Calculated properties

TiMoH4 in P4/mmm, no. 123 / GGA-PBEsol / resistivity at 300 K: 18.8 μΩ cm
tetragonal YC2 in I4/mmm, no. 139 / GGA-PBEsol / resistivity at 300 K: 12.8 μΩ cm [expt.: resistivity 30 μΩ cm]
NaAu2 in Fd-3m, no. 227 / r²SCAN / resistivity at 300 K: 10.9 μΩ cm
MgIr4GaAl2 in P4/mmm, no. 123 / GGA-PBEsol / resistivity at 300 K: 2.1 μΩ cm
Sc2ON in R-3m, no. 166 / r²SCAN / resistivity at 300 K: 11.2 μΩ cm
LiCu2Si in Fm-3m, no. 225 / GGA-PBEsol / resistivity at 300 K: 5.2 μΩ cm
LaAlGeH in P4/nmm / GGA-PBEsol / resistivity at 300 K: 36.1 μΩ cm
UIr3 in Pm-3m, no. 221 / r²SCAN / resistivity at 300 K: 30.1 μΩ cm [expt.: resistivity 34 μΩ cm (AuCu3 type, polycrystal, 300 K, residual resistivity subtracted)]
Ru2AlSi in Fm-3m, no. 225 / GGA-PBEsol / resistivity at 300 K: 6.7 μΩ cm
LaCuSb2 in P4/nmm, no. 129 / GGA-PBEsol / resistivity at 300 K: 28.2 μΩ cm
Ta3ReTc2 in P-3m1, no. 164 / r²SCAN / resistivity at 300 K: 3.9 μΩ cm
AcRhC in P42/mmc, no. 131 / GGA-PBEsol / resistivity at 300 K: 15.9 μΩ cm